WMoN$_{2}$ [P3m1], at 2 GPa by revPBE => N(E) within ~0.2 eV of E$_{F}$ 0.353 states/eV per atom
Fe$_{2}$CoNi [P4/mmm] by PBE => N(E) within ~0.2 eV of E$_{F}$ 1.163 states/eV per atom, mean Fermi speed 2.421 10⁵ m/s, spin polarization near the Fermi level -75.28 %, largest single-site spin moment (m$_{max}$) 2.713 μ_B
Ru$_{5}$Pt [P$\bar{6}$m2], (0001) in-plane biaxial strain of +1.5% by PBE+SOC => N(E) within ~0.2 eV of E$_{F}$ 1.000 states/eV per atom
A15 Nb$_{3}$Al by RPBE => N(E) within ~0.2 eV of E$_{F}$ 1.458 states/eV per atom
ZnSiN$_{2}$ [P$\bar{6}$m2] by revTPSS => N(E) within ~0.2 eV of E$_{F}$ 0.264 states/eV per atom, mean Fermi speed 5.132 10⁵ m/s
TiWCSi [R3m] by LAK => N(E) within ~0.2 eV of E$_{F}$ 0.688 states/eV per atom, mean Fermi speed 3.971 10⁵ m/s
GeSi$_{5}$C$_{2}$ [Pmm2], (001) in-plane biaxial strain of +1% by PBE => N(E) within ~0.2 eV of E$_{F}$ 0.060 states/eV per atom, strain energy 1.804 meV atom⁻¹, mean in-plane stress (negative in compression) 2.076 GPa
Ti2Te3S, sheet, +1.5% biaxial strain in its plane by r²SCAN => N(E) within ~0.2 eV of E$_{F}$ 0.378 states/eV per atom
VMoN$_{2}$ [P$\bar{3}$m1], ε$_{biax}$ = +3% in the (0001) plane, all other strains zero by WC => N(E) within ~0.2 eV of E$_{F}$ 0.510 states/eV per atom, mean Fermi speed 4.532 10⁵ m/s, strain energy 38.36 meV atom⁻¹, mean in-plane stress (negative in compression) 21.27 GPa
Pb$_{2}$NbTiO$_{6}$ [P4/mmm] by LDA => N(E) within ~0.2 eV of E$_{F}$ 0.248 states/eV per atom, largest single-site spin moment (m$_{max}$) 0.002 μ_B
NbTiV$_{2}$Si$_{4}$ [Pmmm] by PBE => N(E) within ~0.2 eV of E$_{F}$ 0.666 states/eV per atom
TaNbN$_{2}$ [Pmm2], (010) in-plane biaxial strain of -1% by PBE (remark: doubtful) => N(E) within ~0.2 eV of E$_{F}$ 0.062 states/eV per atom
TiSnWSe$_{6}$ [Cm] by r2SCAN+rVV10 => N(E) within ~0.2 eV of E$_{F}$ 0.416 states/eV per atom
NaTiNBr [R3m], -1% biaxial strain in the (11-20) plane by PBE => N(E) within ~0.2 eV of E$_{F}$ 0.338 states/eV per atom, mean Fermi speed 1.839 10⁵ m/s, spin polarization near the Fermi level 48.40 %, largest single-site spin moment (m$_{max}$) 1.010 μ_B
LaIrGe [I4$_{1}$md] by r2SCAN+SOC => N(E) within ~0.2 eV of E$_{F}$ 0.469 states/eV per atom
WPtS$_{2}$Se$_{2}$ [C2/m] by r2SCAN+rVV10 => N(E) within ~0.2 eV of E$_{F}$ 0.448 states/eV per atom
Ce$_{2}$TeS [P4/mmm], (100) in-plane biaxial strain of +1% by LAK (remark: doubtful) => N(E) within ~0.2 eV of E$_{F}$ 0.819 states/eV per atom, spin polarization near the Fermi level 40.65 %
FeCoPtNi [Pmmm], +5.4% shear, axes [001] and [010] by revPBE => N(E) within ~0.2 eV of E$_{F}$ 0.756 states/eV per atom, spin polarization near the Fermi level -57.47 %, largest single-site spin moment (m$_{max}$) 3.015 μ_B, strain energy 14.36 meV atom⁻¹, shear stress 6.674 GPa
NbMoSe$_{2}$Te$_{2}$ [P$\bar{6}$m2], at 4.5 GPa by PBE+D3(BJ) (remark: doubtful: the average over energy may be far from the value at the Fermi level itself, and can even change the other way) => N(E) within ~0.2 eV of E$_{F}$ 0.789 states/eV per atom
NiIn$_{2}$ [P$\bar{3}$m1] by r2SCAN+rVV10 => N(E) within ~0.2 eV of E$_{F}$ 0.573 states/eV per atom, mean Fermi speed 6.256 10⁵ m/s
CuPt7 [Fm-3m], +1% uniaxial strain along [110], other dimensions held by PBE => N(E) within ~0.2 eV of E$_{F}$ 1.191 states/eV per atom
TaMoS$_{4}$ [P$\bar{6}$m2], ε$_{biax}$ = +3% in the (0001) plane, all other strains zero by PW91 => N(E) within ~0.2 eV of E$_{F}$ 0.407 states/eV per atom
TaMo$_{4}$ [R$\bar{3}$m] by LAK => N(E) within ~0.2 eV of E$_{F}$ 0.752 states/eV per atom
AgZnN [P6$_{3}$/mmc] by PBE => N(E) within ~0.2 eV of E$_{F}$ 0.138 states/eV per atom
Cd3In [Immm] by r²SCAN => N(E) within ~0.2 eV of E$_{F}$ 0.288 states/eV per atom, mean Fermi speed 13.25 10⁵ m/s
TiTaC [P3m1] by optB88-vdW => N(E) within ~0.2 eV of E$_{F}$ 0.953 states/eV per atom, mean Fermi speed 2.721 10⁵ m/s
Ru$_{2}$Rh [C2/c], +2.4% strain along the [001] axis, no transverse cell relaxation by LDA => N(E) within ~0.2 eV of E$_{F}$ 0.868 states/eV per atom, strain energy 12.26 meV atom⁻¹, uniaxial stress σ (positive in tension) 12.96 GPa
CoCuSi$_{2}$ [Pmn2$_{1}$], using the CoCuGe$_{2}$ cell parameters by PBEsol => N(E) within ~0.2 eV of E$_{F}$ 0.471 states/eV per atom
B2 YCu by LDA => N(E) within ~0.2 eV of E$_{F}$ 0.581 states/eV per atom, mean Fermi speed 5.864 10⁵ m/s
AgPbSn [Fmmm] by PBE => N(E) within ~0.2 eV of E$_{F}$ 0.403 states/eV per atom
Hf$_{2}$Au$_{3}$Al$_{3}$ [Amm2] by PBEsol => N(E) within ~0.2 eV of E$_{F}$ 0.462 states/eV per atom
MnTe, atomically thin sheet by r2SCAN+rVV10 => N(E) within ~0.2 eV of E$_{F}$ 0.983 states/eV per atom, spin polarization near the Fermi level -69.97 %, largest single-site spin moment (m$_{max}$) 2.801 μ_B